Computed values

CaRuO3 (Pnma)
functional: r2SCAN
density: 5.54 g/cm³
energy above competing phases: -30 meV/atom
cohesive energy: 5.46 eV/atom
states at Fermi level: 0.37 per eV per atom

Hg$_{5}$SeS$_{4}$ (P3m1, no. 156)
functional: r2SCAN+rVV10, with independent particles
film's extinction coefficient k at 193 nm: 1.40
film's refractive index n at 193 nm: 2.61
thickness for an optical density of 3 at 193 nm: 73 nm

CeBiNSe$_{2}$ (P4/nmm, no. 129)
functional: HSE06
computed band gap: 1.03 eV

TbPbSn2 (P4/mmm)
functional: r2SCAN+rVV10
density: 9.45 g/cm³
energy above competing phases: 88 meV/atom
states at Fermi level: 0.54 per eV per atom